First-principles data

Crystal & Space group & System & Functional & Remark & Surface energy σ [J/m²] & measured \\
\hline
NiCu3 & C2/m & (010) surface, 6.3 Å film & MACE-MPA-0 (machine-learned potential) & - & 1.7 & - \\
half-Heusler ScAuSn & F-43m & (110) surface, 11.5 Å film & DFT (PBE) & - & 1.3 & - \\
cubic K2PdCl6 (dipotassium hexachloropalladate) & Fm-3m & (111) surface plane, 23.0-Å-thick slab & DFT (PBE) & - & 0.1 & - \\
tetragonal FeGa3 (iron trigallide) & P42/mnm & (001) surface plane, 6.6-Å-thick slab & AM05 & doubtful: it includes the strain energy of another functional's geometry & 1.9 & - \\
monoclinic CoNiGeSi(001) slab & P21/m & 5.9-Å-thick slab & r2SCAN meta-GGA & - & 1.7 & - \\
trigonal IrCo2(11-20) slab & P-3m1 & 5.3-Å-thick slab & DFT (PBE) & - & 2.4 & - \\
rhombohedral AlGaN2(10-10) slab & R-3m & 4.3-Å-thick slab & DFT (PBE) & - & 2.5 & - \\
wolframite-type scandium orthotantalate(001) slab & P2/c & 5.1-Å-thick slab & DFT (PBEsol) & - & 1.3 & - \\
cubic Pd (palladium) & Fm-3m & (111) surface plane, 4.6-Å-thick slab & DFT (PBE) & - & 1.3 & Pd (fcc, Fm-3m): mean surface energy 2.1 J/m² \\
rhombohedral AlGaO3(11-20) slab & R3c & 9.8-Å-thick slab & PET-OMAD-S (machine-learned potential) & - & 1.7 & - \\
hexagonal Ga3PAs2(10-10) slab & P63mc & 3.4-Å-thick slab & PET-MAD-S 1.6 (machine-learned potential) & - & 0.5 & - \\
YCoC2 & Amm2 & (010) surface, 6.8 Å film & DFT (PBE) & - & 2.3 & - \\
rhombohedral In5P4Sb(11-20) slab & R3m & 4.2-Å-thick slab & PET-OMAD-S+D3(BJ) (machine-learned potential) & - & 0.7 & - \\
orthorhombic CoPt(001) slab & Pmma & 13.7-Å-thick slab & AM05 & doubtful: it includes the strain energy of another functional's geometry & 2.3 & - \\
geikielite (magnesium titanium trioxide) & R-3 & (0001) surface plane, 4.6-Å-thick slab & BLYP & doubtful: it includes the strain energy of another functional's geometry & 1.0 & - \\
monoclinic GeSi2N4(010) slab & P21/m & 6.0-Å-thick slab & PET-MAD-S 1.6 (machine-learned potential) & - & 2.6 & - \\